Q: What does BEEF-vdW give for orthorhombic MgScNO (Pmma, no. 51)?
A: The lowest zone-centre optic mode frequency (negative when imaginary) is 123.9 cm^-1.